Mn3PtNi4 intermetallic in Cmmm was studied in r²SCAN, where its lattice constant a equals 5.389 Å, its lattice constant b equals 10.78 Å and its lattice constant c equals 3.423 Å.

Within r²SCAN, FePt12In3 intermetallic in P4/mmm is found to have a lattice constant a of 3.989 Å and a lattice constant c of 15.89 Å.

Within r²SCAN, TaMo2CrN2 (tantalum molybdenum chromium nitride) in P4mm is found to have a lattice constant a of 3.058 Å and a lattice constant c of 7.622 Å.

HfTa2WSi2 (hafnium tantalum tungsten silicide) in Fmm2 was studied in r²SCAN, where its lattice constant a equals 5.057 Å, its lattice constant b equals 8.757 Å and its lattice constant c equals 8.734 Å.

P substituting for Te in Rb4HfTe4 in I-42m (1 in 16) was studied in HSE06, where its lattice constant a equals 7.526 Å, its lattice constant c equals 14.72 Å, its mean distance from the doped site to its nearest neighbour equals 2.462 Å and its change in volume per atom equals -0.857 %.

Within r²SCAN, Ca2MoWO8 in P2/c is found to have a lattice constant a of 5.248 Å, a lattice constant b of 11.38 Å, a lattice constant c of 5.247 Å, a density of 5.173 g/cm³, a mean distance to the nearest neighbour of 1.898 Å and a β of the conventional cell of 90.01 °.

Sn substituting for Sb in La2YSb2 in P4/mbm (1 in 16) was studied in r²SCAN, where its lattice constant a equals 8.468 Å, its lattice constant c equals 4.452 Å, its mean distance from the doped site to its 9 nearest neighbours equals 3.342 Å and its change in volume per atom equals 0.091 %.

Within PBEsol, a silicon-on-indium substitution (next to 2 Ga and 10 In) in In6Ga intermetallic in C2/m (1 out of 24) is found to have a lattice constant a of 10.50 Å, a lattice constant b of 4.227 Å, a lattice constant c of 7.757 Å, a mean distance from the doped site to its 12 nearest neighbours of 3.236 Å and a change in volume per atom of -1.165 %.

A silver-on-gold substitution (site 1 of 3) in Sr2Au4ZnAl3 intermetallic in C222 (1 out of 12) was studied in r²SCAN, where its lattice constant a equals 6.440 Å, its lattice constant b equals 6.455 Å, its lattice constant c equals 10.27 Å, its mean distance from the doped site to its 4 nearest neighbours equals 2.675 Å and its change in volume per atom equals 0.152 %.

A thin (0001)-oriented layer of MgFe6Ge4 (magnesium iron germanide) (thickness: approx. 13 Å, indexing: ordered cell) was studied in PBEsol, where its lattice constant a equals 4.954 Å, its mean distance to the nearest neighbour equals 2.459 Å and its height between the outermost atoms equals 11.93 Å.

Within HSE06, MgCd2S3 (magnesium cadmium sulfide) in P-3m1 is found to have a lattice constant a of 3.798 Å, a lattice constant c of 9.320 Å, a density of 4.925 g/cm³, a mean distance to the nearest neighbour of 2.671 Å and a shortest distance between two atoms of 2.629 Å.

A zinc-on-gallium substitution in Y5Ru2Ga intermetallic in Fmmm (1 out of 4) was studied in r²SCAN, where its lattice constant a equals 10.78 Å, its lattice constant b equals 10.78 Å, its lattice constant c equals 13.44 Å, its mean distance from the doped site to its 10 nearest neighbours equals 3.269 Å and its change in volume per atom equals -0.141 %.